Calculated properties

According to TASK, a V_O–2F complex near the a-Al₂O₃/β-Ga₂O₃(2̄01) interface (0.7 Å into the a-Al₂O₃ from interface 2) (remark: one site in one model; shallow levels aren't counted; includes a wider rearrangement of the stack) has a most stable charge state q with Fermi level at the valence-band maximum of β-Ga₂O₃ of 1 e and a favored defect charge state with the Fermi level at EC of β-Ga₂O₃ of 0.00 e.